1. YF3 (space group P-3c1): r2SCAN meta-GGA bulk modulus 137 GPa
2. Dy-Ga compound DyGa3 (space group R-3m): r2SCAN meta-GGA bulk modulus 78 GPa
3. Zn2V3O8 (zinc vanadium oxide) (space group P31c): r2SCAN+U bulk modulus 157 GPa
4. Pt2AlTe6 (platinum aluminum telluride) (space group P-31m): r2SCAN+D4 bulk modulus 34 GPa
5. Zr12Sn3VO32 (zirconium tin vanadium oxide) (space group I-42m): r2SCAN meta-GGA bulk modulus 225 GPa
6. Pb5ZrTi4O15 (lead zirconium titanium oxide) (space group Cmm2): r2SCAN+U bulk modulus 84 GPa
7. Rh7Bi4S4 (rhodium bismuth sulfide) (space group C2/m): r2SCAN+rVV10 bulk modulus 129 GPa
8. LaHf3N5 (lanthanum hafnium nitride) (space group Cmcm): r2SCAN meta-GGA bulk modulus 212 GPa
9. tetragonal scheelite BiVO4 (space group I41/a): r2SCAN+rVV10 bulk modulus 145 GPa; vs experimental value: BiVO4 (C2/c): bulk modulus = 150 GPa
10. angelellite (Fe4O3(AsO4)2): r2SCAN+U bulk modulus 131 GPa
11. CaPb3Te4 (calcium lead telluride) (space group R-3m): r2SCAN+rVV10 bulk modulus 44 GPa
12. ZrSnS3 (space group Pnma): r2SCAN+rVV10 bulk modulus 33 GPa
13. AuSb (gold antimonide) (space group Fm-3m): r2SCAN+rVV10 bulk modulus 100 GPa
14. SrLaAuSi3 (strontium lanthanum gold silicide) (space group Fmmm): r2SCAN meta-GGA bulk modulus 83 GPa
15. Sc3GaC (scandium gallium carbide) (space group Pm-3m): r2SCAN meta-GGA bulk modulus 108 GPa
16. MgAlSi (magnesium aluminum silicide) (space group Pnma): DFT (PBEsol) bulk modulus 71 GPa